DFT results

La2MnCuAs2O2 (P-4m2) by DFT-r2SCAN → mean net atomic charge of La from Bader analysis 2.01 e, mean net atomic charge of Mn from Bader analysis 0.85 e, mean net atomic charge of Cu from Bader analysis 0.12 e, mean net atomic charge of As from Bader analysis -1.15 e, mean net atomic charge of O from Bader analysis -1.35 e
Zr₂SiAsTe₂ (P4̄m2) by r2SCAN+rVV10 → PDOS(EF) of zirconium 4d orbitals per eV per atom of Zr 0.44, PDOS(EF) of silicon 3p orbitals per eV per atom of Si 0.16, PDOS(EF) of arsenic 4s orbitals per eV per atom of As 0.015, PDOS(EF) of arsenic 4p orbitals per eV per atom of As 0.078, PDOS(EF) of tellurium 5s orbitals per eV per atom of Te 0.007, PDOS(EF) of tellurium 5p orbitals per eV per atom of Te 0.079
Tb₂SiO₄Se (Pbcm) by DFT-r2SCAN → formation enthalpy -3.3 eV atom⁻¹
ScPtIn5 (P4/mmm) by DFT-r2SCAN → optical dielectric constant (real part, 633 nm) -6.6, Im(ε) at 633 nm 29